DFT results

crystal	case	theory	remark	final-state energy minus the summed energies of the separate neutral passivated site and gas-phase HF molecule [eV]
silicon dangling bond back-bonded to three oxygen atoms near the interface of SiO<sub>2</sub> with Si<sub>0.75</sub>Ge<sub>0.25</sub>(110) coherently strained to Si	4.3 Å into the amorphous SiO2 from interface 2, total charge 0, reaction: Si-H + HF → Si-F + H2	HSE06	one path at one site in one model; the products have a lower arrangement; not checked against measurements	-0.92